Simulation summary

Q: What does r²SCAN give for the (010) Y3AsSe2 surface [Immm, orthorhombic]?
A: The vacuum work function is 2.7 eV.